Calculated properties

When cyclo-C(CCH)CHCH(O)CHCH adsorbed on Ru(10-11) is calculated with rev-vdW-DF2, the shortest adsorbate-to-substrate C–Ru bond distance is 2.03 angstrom, the shortest adsorbate-to-substrate O–Ru bond distance is 2.06 angstrom, the length of the longest C-C bond within the adsorbed species is 1.53 angstrom and the carbon–oxygen bond length in the adsorbate is 1.46 angstrom.